DFT results

SrTiO3 with the perovskite structure, stress-free, space group Cc, pseudocubic axes a ≤ b ≤ c, single domain at 0 K and fixed strain by r2SCAN+rVV10 with PBEsol's Born charges and ε∞ (remark: this method missed its lab check; functionals disagree on whether it's polar; the soft mode is very sensitive to the pseudopotentials; the cell is polar, so this may be a frozen ferroelectric's response; its symmetry isn't settled; omits the quantum motion that keeps real SrTiO3 non-polar) → static k-value in the a direction 453, static dielectric tensor component εbb 750, static dielectric constant along c 750